Relaxed structures from a DFT study of a Si vacancy near the interface of SiO2 on Si(111)

They can include metastable forms and reference structures, such as a clean host or a free molecule. Learned potentials proposed many of the starting structures, and made any amorphous part.

A periodic cell (H6O85Si181, charge -4), relaxed in r2SCAN:
272
Lattice="11.5491 0 0 0 13.3358 0 -0.2515 0.7446 30.4363" pbc="T T T"
Si 9.541 3.608 0.58
Si 7.619 0.204 0.669
Si 11.429 0.287 0.713
Si 1.848 10.282 0.743
Si 5.608 10.338 0.715
Si 9.583 10.269 0.685
Si 3.776 0.39 0.806
Si 1.954 3.451 0.766
Si 0.032 6.9 0.755
Si 3.764 6.925 0.776
Si 5.7 3.574 0.865
Si 7.618 6.853 0.87
Si 7.591 9.168 1.373
Si 7.677 2.441 1.472
Si 11.458 2.513 1.461
Si 1.898 5.718 1.518
Si 9.612 5.795 1.5
Si 11.483 9.139 1.506
Si 3.752 9.154 1.541
Si 1.84 12.529 1.468
Si 5.675 12.53 1.528
Si 9.535 12.472 1.502
Si 5.672 5.8 1.618
Si 3.82 2.498 1.789
Si 7.616 9.166 3.783
Si 7.778 2.389 3.895
Si 11.435 2.455 3.852
Si 1.876 5.769 3.886
Si 9.599 5.785 3.867
Si 3.776 9.157 3.892
Si 11.472 9.155 3.866
Si 1.818 12.512 3.852
Si 5.697 12.503 3.89
Si 9.547 12.537 3.862
Si 5.716 5.789 3.956
Si 3.808 2.457 4.088
Si 7.678 4.641 4.644
Si 1.845 8.02 4.628
Si 5.714 8.043 4.647
Si 9.534 8.031 4.606
Si 3.748 11.397 4.65
Si 7.633 11.376 4.632
Si 11.439 11.381 4.648
Si 1.812 1.382 4.71
Si 5.79 1.368 4.719
Si 3.79 4.703 4.746
Si 11.499 4.666 4.676
Si 9.655 1.316 4.917
Si 7.774 4.578 7.012
Si 11.484 4.699 7.034
Si 5.715 8.042 7.005
Si 9.527 8.036 6.983
Si 1.828 8.109 6.984
Si 3.716 11.421 7.017
Si 7.592 11.401 7.005
Si 11.316 11.614 7.001
Si 1.583 1.337 7.07
Si 5.815 1.292 7.069
Si 3.809 4.706 7.073
Si 10.626 0.735 7.497
Si 3.704 0.34 7.738
Si 7.916 0.283 7.727
Si 9.709 3.315 7.723
Si 5.772 3.559 7.745
Si 11.476 6.945 7.742
Si 9.52 10.271 7.737
Si 1.708 10.378 7.709
Si 1.863 3.574 7.761
Si 7.633 6.85 7.757
Si 3.764 6.958 7.764
Si 5.664 10.284 7.756
Si 11.326 0.309 9.912
Si 3.716 0.271 10.11
Si 1.827 3.596 10.112
Si 5.732 3.589 10.095
Si 9.564 3.611 10.056
Si -0.079 6.95 10.108
Si 7.614 6.937 10.125
Si 3.765 6.952 10.111
Si 1.784 10.296 10.071
Si 5.677 10.293 10.116
Si 9.524 10.298 10.109
Si 7.606 13.567 10.067
Si 3.727 9.19 10.845
Si 1.71 12.535 10.794
Si 3.78 2.519 10.863
Si 7.662 2.457 10.852
Si 11.438 2.465 10.869
Si 1.849 5.822 10.89
Si 5.678 5.808 10.887
Si 9.548 5.822 10.866
Si 7.612 9.175 10.894
Si 11.43 9.162 10.916
Si 5.669 12.518 10.895
Si 9.513 12.516 10.935
Si -0.085 2.491 13.209
Si 3.806 2.545 13.214
Si 7.657 2.462 13.203
Si 9.574 5.838 13.217
Si 3.738 9.172 13.192
Si 1.786 12.465 13.159
Si 1.866 5.825 13.256
Si 5.678 5.804 13.251
Si 11.429 9.146 13.299
Si 7.62 9.176 13.26
Si 5.673 12.491 13.269
Si 9.482 12.49 13.308
Si 1.876 1.371 13.824
Si 7.655 4.693 13.911
Si 5.676 8.056 13.922
Si 5.711 1.407 13.993
Si -0.06 4.705 14.006
Si 1.847 8.044 14.026
Si 3.723 11.376 13.988
Si 11.413 11.385 14.043
Si 9.57 1.389 14.089
Si 9.496 8.019 14.11
Si 3.764 4.732 14.157
Si 7.567 11.363 14.16
Si 1.929 1.347 16.109
Si 7.692 4.665 16.23
Si 5.68 8.049 16.243
Si 5.717 1.417 16.338
Si 3.725 11.345 16.341
Si -0.023 4.711 16.357
Si 1.877 8.046 16.387
Si 11.37 11.368 16.405
Si 9.605 1.41 16.485
Si 9.462 7.959 16.51
Si 3.77 4.737 16.606
Si 7.533 11.333 16.589
Si 0.068 13.623 17.048
Si 3.804 13.584 17.013
Si 1.817 3.454 17.134
Si 5.799 3.644 17.133
Si 7.442 6.798 17.136
Si -0.049 6.932 17.145
Si 1.76 10.28 17.082
Si 7.61 13.645 17.146
Si 9.614 3.676 17.218
Si 3.845 7.049 17.286
Si 5.543 10.161 17.259
Si 9.484 10.176 17.288
H 3.77 13.608 18.495
O 1.536 2.999 18.733
O 6.911 6.48 18.71
O 1.648 10.308 18.731
O 0.532 13.787 18.652
O 7.434 0.529 18.79
O 6.132 3.874 18.76
O 9.729 3.893 18.879
O 4.13 7.431 18.912
O 5.236 9.851 18.894
O 9.555 9.977 18.959
Si 1.199 1.633 19.528
Si 0.153 6.825 19.466
Si 6.559 5.176 19.625
Si 4.532 8.719 19.838
H 1.187 5.842 19.874
O 10.244 6.278 20.042
O 0.592 8.278 20.123
Si 1.611 9.55 20.14
O 7.962 11.68 20.133
Si 8.033 13.288 20.148
Si 9.515 4.823 20.191
O 2.537 1.09 20.272
Si 8.903 10.389 20.369
O 9.552 13.78 20.355
O 7.921 4.906 20.463
O 3.137 9.177 20.534
O 0.145 1.913 20.728
O 5.311 5.38 20.666
O 5.527 8.485 21.136
O 7.993 9.239 21.055
O 1.117 10.63 21.238
Si 10.657 0.895 21.431
O 10.046 10.73 21.449
O 7.213 13.834 21.401
O 10.129 4.165 21.524
O 4.769 1.412 21.551
Si 3.168 1.472 21.692
O -0.131 12.903 21.948
Si 6.708 9.158 22.036
Si -0.115 11.288 22.022
O 2.715 2.968 22.138
Si 5.194 5.517 22.267
Si 6.04 0.896 22.388
O 1.395 6.825 22.603
O 6.31 10.63 22.594
O 10.033 1.777 22.652
O 6.641 6.095 22.678
O 3.948 6.45 22.764
Si 10.429 3.349 22.865
O 2.663 13.782 22.853
H 0.628 7.276 22.96
O 5.115 4.11 23.068
O 0.421 3.45 23.259
O 5.589 12.99 23.291
O 6.608 2.02 23.385
O 7.094 8.41 23.448
Si 1.988 3.396 23.526
Si 2.563 6.351 23.622
O 0.007 10.844 23.563
Si 6.052 11.573 23.876
Si 7.02 6.895 24.013
Si 5.985 3.285 24.147
O 9.677 4.007 24.122
O 2.458 4.813 24.078
Si 2.279 0.71 24.413
O 8.425 6.335 24.624
O 2.346 2.301 24.661
O 0.761 13.597 24.675
O 7.212 4.077 24.805
O 4.828 11.058 24.788
O 7.346 11.754 24.845
O 2.31 10.888 24.942
H 9.876 13.075 24.876
O 2.39 7.156 25.025
Si 0.729 10.588 24.972
Si 8.64 4.768 25.07
O 5.796 6.62 25.06
O 0.6 9.024 25.302
O 5.011 2.855 25.358
O 3.32 13.252 25.361
Si 3.56 11.664 25.589
Si 11.118 13.067 25.643
Si 1.482 7.939 26.116
O 0.032 11.556 26.062
Si 7.551 11.976 26.448
O 9.093 4.668 26.613
Si 5.735 6.262 26.652
O 7.527 13.542 26.829
Si 5.077 3.241 26.934
O 8.952 11.291 26.884
O 10.954 13.99 26.939
O 5.792 4.695 27.027
O 0.348 7.129 26.961
O 7.055 7.005 27.162
O 2.483 8.593 27.204
O 6.366 11.252 27.239
O 3.775 11.436 27.174
O 4.364 6.798 27.277
O 3.619 3.306 27.588
O 5.906 2.102 27.702
O 8.466 2.427 27.757
O 10.92 3.161 27.797
O 10.636 9.366 27.782
O 1.559 1.784 27.922
Si 9.406 3.72 27.904
Si 7.305 1.348 27.964
O 4.91 9.221 28.009
Si 5.033 10.829 28.015
Si -0.039 1.671 28.063
O 9.477 7.047 28.097
Si 10.916 7.783 28.096
Si 3.773 8.08 28.052
Si 9.314 10.267 28.092
O 8.07 9.229 28.209
Si 7.976 7.619 28.31
Si 2.686 2.633 28.723
O 9.188 4.434 29.332
O 7.326 0.737 29.443
O 11.07 1.076 29.485
O 0.032 7.612 29.54
O 3.401 7.685 29.548
O 9.462 11.098 29.453
O 5.09 11.349 29.52
O 3.512 1.566 29.621
O 1.996 3.824 29.586
O 7.27 7.234 29.683
H 1.617 10.978 29.682
H 5.304 4.332 29.812

A periodic cell (H6O85Si181, charge -4), relaxed in r2SCAN:
272
Lattice="11.5491 0 0 0 13.3358 0 -0.2515 0.7446 30.4363" pbc="T T T"
Si 9.532 3.614 0.59
Si 7.615 0.203 0.685
Si 11.431 0.286 0.729
Si 5.602 10.338 0.721
Si 9.582 10.269 0.701
Si 3.766 0.389 0.821
Si 1.94 3.449 0.78
Si 0.023 6.905 0.753
Si 3.747 6.934 0.77
Si 1.84 10.288 0.751
Si 5.653 3.582 0.859
Si 7.607 6.853 0.87
Si 7.639 2.46 1.44
Si 7.585 9.168 1.378
Si 11.445 2.506 1.489
Si 1.886 5.719 1.518
Si 9.603 5.803 1.504
Si 11.481 9.137 1.52
Si 3.743 9.159 1.547
Si 1.835 12.529 1.493
Si 5.668 12.529 1.538
Si 9.539 12.475 1.53
Si 5.651 5.81 1.609
Si 3.793 2.492 1.814
Si 7.675 2.441 3.846
Si 7.615 9.166 3.789
Si 11.457 2.457 3.884
Si 1.864 5.771 3.887
Si 5.678 5.81 3.945
Si 9.585 5.799 3.869
Si 3.764 9.165 3.898
Si 11.471 9.18 3.881
Si 1.808 12.515 3.88
Si 5.687 12.501 3.898
Si 9.571 12.499 3.897
Si 3.742 2.45 4.113
Si 7.639 4.682 4.624
Si 1.836 8.019 4.634
Si 9.54 8.041 4.615
Si 5.703 8.057 4.65
Si 7.629 11.377 4.637
Si 5.736 1.374 4.712
Si 11.483 4.674 4.679
Si 3.74 11.4 4.668
Si 1.781 1.346 4.834
Si 9.561 1.361 4.778
Si 3.77 4.701 4.754
Si 11.469 11.38 4.757
Si 7.67 4.681 6.99
Si 11.486 4.673 7.033
Si 1.851 8.066 6.992
Si 5.708 8.069 7.011
Si 9.55 8.074 6.991
Si 3.734 11.413 7.037
Si 7.659 11.386 7.005
Si 5.736 1.313 7.059
Si 3.758 4.684 7.084
Si 11.466 11.742 7.127
Si 1.465 1.171 7.226
Si 9.935 1.161 7.159
Si 3.673 0.341 7.748
Si 7.755 0.298 7.728
Si 9.565 3.475 7.712
Si 5.729 3.572 7.747
Si 11.477 6.923 7.742
Si 1.739 10.316 7.71
Si 9.643 10.321 7.724
Si 1.838 3.477 7.754
Si 3.773 6.933 7.764
Si 7.631 6.924 7.756
Si 5.694 10.306 7.759
Si 11.463 0.264 9.598
Si 3.754 0.249 10.119
Si 1.827 3.578 10.103
Si 5.736 3.584 10.097
Si 9.587 3.581 10.067
Si -0.06 6.944 10.108
Si 3.781 6.943 10.114
Si 7.634 6.941 10.127
Si 1.828 10.289 10.072
Si 5.709 10.282 10.121
Si 9.564 10.312 10.098
Si 7.674 13.558 10.087
Si -0.083 2.362 10.789
Si 7.668 2.454 10.849
Si 1.727 12.536 10.783
Si 3.787 2.505 10.853
Si 1.862 5.801 10.882
Si 5.697 5.805 10.887
Si 9.57 5.808 10.858
Si -0.087 9.163 10.907
Si 3.755 9.178 10.852
Si 7.653 9.182 10.89
Si 5.716 12.509 10.899
Si 9.66 12.553 10.856
Si -0.083 2.472 13.143
Si 1.822 12.448 13.141
Si 3.813 2.534 13.204
Si 7.672 2.456 13.203
Si 1.873 5.81 13.247
Si 9.587 5.83 13.212
Si 3.765 9.163 13.197
Si 9.509 12.486 13.242
Si 5.692 5.8 13.253
Si -0.098 9.144 13.291
Si 7.641 9.179 13.26
Si 5.708 12.48 13.272
Si 1.875 1.363 13.808
Si 7.666 4.689 13.918
Si 5.697 8.051 13.938
Si 5.719 1.401 13.991
Si -0.056 4.678 13.993
Si 1.865 8.032 14.018
Si 3.75 11.372 14
Si 11.428 11.389 14.028
Si 9.586 1.372 14.07
Si 9.514 8.016 14.107
Si 3.769 4.723 14.152
Si 7.608 11.372 14.161
Si 1.923 1.346 16.096
Si 7.693 4.662 16.241
Si 5.718 1.411 16.337
Si 5.692 8.054 16.264
Si -0.023 4.707 16.353
Si 1.892 8.036 16.377
Si 3.741 11.341 16.36
Si 11.376 11.364 16.396
Si 9.608 1.401 16.473
Si 9.467 7.961 16.515
Si 3.772 4.734 16.607
Si 7.542 11.33 16.596
Si 3.795 13.588 17.013
Si 1.815 3.451 17.135
Si 5.796 3.637 17.143
Si -0.041 6.938 17.14
Si 1.761 10.266 17.076
Si 0.069 13.619 17.052
Si 9.613 3.666 17.223
Si 7.445 6.794 17.158
Si 7.61 13.643 17.153
Si 3.852 7.05 17.301
Si 5.558 10.166 17.287
Si 9.491 10.179 17.305
H 3.752 13.631 18.494
O 1.536 2.994 18.731
O 6.905 6.47 18.727
O 1.607 10.237 18.725
O 0.54 13.782 18.652
O 7.43 0.538 18.794
O 6.12 3.867 18.77
O 9.721 3.878 18.883
O 4.114 7.439 18.931
O 5.237 9.854 18.92
O 9.569 9.974 18.976
Si 1.199 1.631 19.532
Si 0.14 6.79 19.455
Si 6.55 5.165 19.642
H 1.143 5.77 19.863
Si 4.535 8.722 19.86
O 10.221 6.269 20.016
O 7.953 11.68 20.121
Si 8.027 13.289 20.15
Si 9.506 4.809 20.196
O 0.675 8.182 20.21
Si 1.612 9.533 20.154
O 2.533 1.091 20.281
Si 8.895 10.393 20.378
O 9.549 13.774 20.353
O 7.914 4.885 20.474
O 3.141 9.189 20.562
O 0.136 1.915 20.72
O 5.304 5.37 20.682
O 7.984 9.241 21.056
O 5.524 8.481 21.157
O 1.086 10.613 21.229
Si 10.652 0.895 21.429
O 7.21 13.834 21.405
O 10.139 4.167 21.526
O 10.024 10.746 21.466
O 4.766 1.412 21.553
Si 3.166 1.476 21.702
H 1.398 7.225 21.84
O -0.127 12.906 21.939
Si -0.128 11.291 22.031
O 2.715 2.974 22.142
Si 6.71 9.159 22.052
Si 5.187 5.52 22.286
Si 6.037 0.899 22.393
O 10.02 1.779 22.643
O 6.314 10.632 22.606
O 6.637 6.098 22.685
O 1.298 6.781 22.687
O 3.939 6.461 22.764
Si 10.427 3.348 22.87
O 2.661 13.787 22.862
O 5.105 4.12 23.097
O 0.419 3.42 23.265
O 5.589 12.992 23.296
O 6.6 2.027 23.387
Si 1.985 3.398 23.534
O 7.097 8.409 23.461
Si 2.543 6.352 23.616
O 0.008 10.866 23.57
Si 6.053 11.578 23.887
Si 7.021 6.894 24.023
O 9.674 4.003 24.125
O 2.44 4.818 24.086
Si 5.983 3.286 24.166
Si 2.281 0.717 24.424
O 8.422 6.331 24.636
O 2.361 2.308 24.668
O 0.76 13.616 24.687
O 7.215 4.074 24.817
O 4.827 11.062 24.796
O 2.308 10.901 24.94
O 7.346 11.762 24.857
H 9.876 13.09 24.884
O 2.392 7.159 25.02
Si 0.726 10.596 24.981
Si 8.643 4.768 25.078
O 5.792 6.617 25.065
O 0.592 9.043 25.323
O 5.021 2.846 25.382
O 3.323 13.258 25.369
Si 3.558 11.668 25.595
Si 11.118 13.079 25.653
Si 1.472 7.939 26.102
O 0.031 11.569 26.068
Si 7.548 11.981 26.461
O 9.097 4.663 26.621
Si 5.732 6.265 26.659
O 7.521 13.548 26.842
O 8.949 11.3 26.901
Si 5.08 3.243 26.957
O 5.794 4.699 27.039
O 0.343 7.132 26.959
O 10.949 13.993 26.954
O 7.048 7.018 27.164
O 2.478 8.592 27.193
O 6.361 11.254 27.246
O 3.77 11.439 27.18
O 4.36 6.796 27.286
O 3.62 3.309 27.608
O 5.911 2.112 27.735
O 8.472 2.427 27.779
O 10.927 3.163 27.808
O 10.632 9.374 27.799
O 1.561 1.778 27.931
Si 9.413 3.721 27.914
Si 7.309 1.35 27.983
Si 3.761 8.083 28.048
O 4.902 9.221 28.011
Si 5.027 10.829 28.021
Si -0.037 1.672 28.076
O 9.471 7.054 28.092
Si 10.914 7.786 28.094
Si 9.312 10.275 28.109
O 8.067 9.238 28.227
Si 7.973 7.626 28.313
Si 2.682 2.631 28.737
O 9.201 4.439 29.343
O 7.338 0.729 29.46
O 11.07 1.084 29.502
O 0.025 7.605 29.539
O 3.379 7.696 29.544
O 9.457 11.11 29.47
O 5.085 11.349 29.526
O 3.509 1.567 29.637
O 1.974 3.812 29.601
O 7.268 7.231 29.685
H 1.613 10.99 29.691
H 5.228 4.347 29.809

A periodic cell (H6O85Si181, charge -3, net moment 1 μB), relaxed in r2SCAN:
272
Lattice="11.5491 0 0 0 13.3358 0 -0.2515 0.7446 30.4363" pbc="T T T"
Si 9.537 3.656 0.576
Si 7.608 0.227 0.658
Si 11.428 0.308 0.701
Si 1.831 10.307 0.741
Si 9.582 10.291 0.695
Si 5.597 10.369 0.719
Si 3.767 0.422 0.791
Si 1.94 3.49 0.757
Si 5.656 3.631 0.817
Si 0.022 6.972 0.788
Si 3.749 6.969 0.768
Si 7.607 6.891 0.865
Si 7.633 2.495 1.393
Si 7.583 9.203 1.378
Si 1.84 12.553 1.446
Si 11.448 2.534 1.456
Si 1.882 5.762 1.517
Si 9.604 5.846 1.503
Si 3.738 9.191 1.547
Si 9.531 12.499 1.49
Si 5.663 12.563 1.526
Si 5.653 5.844 1.602
Si 11.477 9.207 1.587
Si 3.804 2.534 1.767
Si 7.644 2.505 3.791
Si 11.463 2.497 3.843
Si 7.616 9.201 3.789
Si 1.805 12.532 3.824
Si 9.569 12.507 3.844
Si 1.853 5.834 3.889
Si 5.678 5.854 3.938
Si 9.591 5.861 3.869
Si 3.758 9.196 3.897
Si 5.681 12.528 3.886
Si 11.469 9.316 3.961
Si 3.768 2.522 4.06
Si 9.53 1.384 4.633
Si 7.644 4.73 4.611
Si 5.701 8.092 4.645
Si 9.552 8.111 4.637
Si 7.626 11.409 4.63
Si 1.825 1.377 4.704
Si 5.734 1.409 4.682
Si 11.48 4.708 4.658
Si 3.763 4.756 4.744
Si 1.815 8.089 4.658
Si 3.733 11.431 4.657
Si 11.466 11.553 4.872
Si 9.734 1.115 6.974
Si 5.732 1.384 7.031
Si 7.7 4.681 6.975
Si 11.486 4.68 7.01
Si 5.704 8.034 7.005
Si 1.803 8.191 7.015
Si 9.576 8.188 7.014
Si 3.739 11.384 7.027
Si 7.64 11.351 7.002
Si 1.637 1.125 7.052
Si 3.723 4.704 7.072
Si 11.456 12.434 7.362
Si 3.751 0.294 7.744
Si 7.663 0.252 7.735
Si 1.815 3.442 7.738
Si 9.597 3.429 7.703
Si 5.726 3.628 7.747
Si 11.47 6.953 7.741
Si 1.655 10.505 7.747
Si 9.719 10.495 7.739
Si 7.675 6.949 7.752
Si 3.721 6.974 7.76
Si 5.687 10.264 7.755
Si 11.456 13.404 9.872
Si 1.825 3.525 10.089
Si 9.582 3.532 10.056
Si 5.734 3.568 10.094
Si -0.061 6.925 10.102
Si 3.774 6.904 10.108
Si 7.635 6.902 10.119
Si 1.846 10.237 10.08
Si 5.705 10.238 10.116
Si 9.544 10.258 10.094
Si 7.653 13.538 10.095
Si 3.765 13.563 10.12
Si 11.458 2.306 10.771
Si 9.578 5.772 10.846
Si 7.657 2.429 10.855
Si 3.793 2.477 10.857
Si 1.85 5.762 10.874
Si 5.695 5.779 10.887
Si -0.087 9.141 10.914
Si 3.76 9.128 10.865
Si 7.644 9.134 10.896
Si 1.81 12.44 10.872
Si 5.711 12.463 10.905
Si 9.567 12.455 10.94
Si -0.08 2.419 13.137
Si 7.671 2.43 13.208
Si 3.818 2.509 13.209
Si 1.874 5.78 13.241
Si 9.589 5.792 13.201
Si 3.767 9.124 13.206
Si 1.838 12.417 13.212
Si 5.692 5.772 13.252
Si -0.095 9.107 13.297
Si 7.642 9.137 13.263
Si 5.711 12.453 13.276
Si 9.503 12.456 13.31
Si 1.885 1.339 13.825
Si 7.668 4.664 13.916
Si 5.699 8.017 13.944
Si 5.723 1.373 13.996
Si -0.051 4.641 13.974
Si 1.867 8.001 14.03
Si 3.77 11.328 14.014
Si 9.584 1.352 14.088
Si 9.518 7.978 14.106
Si -0.117 11.347 14.052
Si 3.77 4.697 14.154
Si 7.595 11.325 14.176
Si 1.93 1.324 16.111
Si 7.695 4.638 16.237
Si 5.721 1.388 16.343
Si -0.021 4.673 16.335
Si 5.696 8.021 16.263
Si 1.887 8.008 16.392
Si 3.747 11.314 16.362
Si 11.381 11.338 16.414
Si 9.612 1.382 16.488
Si 9.479 7.924 16.509
Si 3.774 4.71 16.608
Si 7.548 11.305 16.605
Si 3.803 13.559 17.016
Si 1.815 3.43 17.137
Si 5.8 3.617 17.144
Si -0.039 6.891 17.146
Si 1.771 10.248 17.086
Si 0.073 13.598 17.06
Si 9.617 3.649 17.223
Si 7.453 6.77 17.153
Si 7.615 13.622 17.158
Si 3.856 7.025 17.303
Si 5.559 10.133 17.282
Si 9.496 10.144 17.3
H 3.761 13.596 18.497
O 1.523 2.987 18.731
O 6.922 6.451 18.721
O 1.658 10.28 18.731
O 0.54 13.771 18.657
O 7.436 0.523 18.796
O 6.128 3.853 18.767
O 9.733 3.878 18.877
O 4.136 7.41 18.924
O 5.242 9.827 18.909
O 9.56 9.942 18.965
Si 1.2 1.621 19.536
Si 0.153 6.795 19.473
Si 6.559 5.15 19.641
H 1.184 5.813 19.889
Si 4.533 8.699 19.858
O 10.237 6.258 20.037
O 0.59 8.255 20.11
Si 1.61 9.527 20.143
O 7.971 11.667 20.111
Si 9.515 4.801 20.198
Si 8.035 13.276 20.154
O 2.546 1.091 20.268
Si 8.903 10.374 20.371
O 9.553 13.772 20.358
O 7.921 4.87 20.472
O 3.134 9.154 20.541
O 0.144 1.899 20.731
O 5.311 5.364 20.675
O 7.986 9.232 21.053
O 5.525 8.476 21.154
O 1.109 10.611 21.23
Si 10.657 0.882 21.439
O 10.042 10.72 21.45
O 7.213 13.81 21.409
O 4.777 1.411 21.546
O 10.138 4.147 21.526
Si 3.176 1.472 21.691
O -0.129 12.889 21.947
Si 6.71 9.158 22.047
Si -0.116 11.275 22.023
O 2.72 2.969 22.132
Si 5.192 5.514 22.278
Si 6.04 0.889 22.393
O 1.397 6.851 22.618
O 6.316 10.632 22.601
O 10.031 1.765 22.657
O 6.638 6.098 22.679
O 3.945 6.448 22.769
O 2.666 13.781 22.848
Si 10.433 3.336 22.873
H 0.63 7.292 22.989
O 5.115 4.109 23.08
O 0.426 3.43 23.259
O 5.579 12.988 23.295
O 6.61 2.017 23.385
Si 1.993 3.393 23.523
O 7.104 8.412 23.455
Si 2.562 6.354 23.631
O 0.009 10.83 23.561
Si 6.052 11.575 23.884
Si 7.026 6.897 24.014
O 9.685 4.002 24.127
O 2.449 4.814 24.074
Si 5.991 3.281 24.154
Si 2.286 0.709 24.409
O 8.433 6.333 24.615
O 2.361 2.3 24.657
O 0.765 13.602 24.671
O 7.219 4.075 24.806
O 4.832 11.052 24.798
O 2.311 10.889 24.941
O 7.344 11.77 24.854
H 9.879 13.084 24.869
O 2.391 7.145 25.043
Si 0.731 10.585 24.973
Si 8.646 4.77 25.067
O 5.805 6.629 25.066
O 0.605 9.021 25.307
O 5.021 2.852 25.368
O 3.325 13.251 25.357
Si 3.56 11.663 25.59
Si 11.121 13.072 25.636
Si 1.495 7.949 26.128
O 0.03 11.56 26.054
Si 7.548 12.015 26.452
O 9.095 4.686 26.613
Si 5.751 6.276 26.657
O 7.524 13.587 26.815
O 10.957 0.66 26.934
Si 5.072 3.26 26.939
O 8.951 11.343 26.902
O 5.798 4.709 27.028
O 0.372 7.157 27.008
O 7.078 7.01 27.163
O 2.511 8.622 27.191
O 3.77 11.444 27.177
O 4.388 6.819 27.295
O 6.365 11.302 27.257
O 3.609 3.344 27.582
O 5.892 2.126 27.727
O 8.451 2.463 27.794
O 10.917 3.173 27.784
O 10.634 9.404 27.761
O 1.556 1.803 27.923
Si 9.41 3.745 27.905
Si 7.295 1.374 27.967
O 4.932 9.245 28.022
Si 5.034 10.856 28.021
Si -0.042 1.684 28.051
O 9.493 7.081 28.123
Si 10.925 7.832 28.115
Si 3.79 8.109 28.051
Si 9.315 10.298 28.09
O 8.071 9.257 28.195
Si 7.986 7.647 28.309
Si 2.675 2.668 28.714
O 9.221 4.475 29.333
O 7.319 0.737 29.439
O 11.058 1.102 29.479
O 3.39 7.722 29.545
O 9.474 11.102 29.468
O 5.075 11.377 29.529
O 3.515 1.613 29.614
O 1.969 3.852 29.58
O 0.021 7.721 29.575
O 7.269 7.271 29.682
H 1.579 10.965 29.683
H 5.232 4.414 29.77
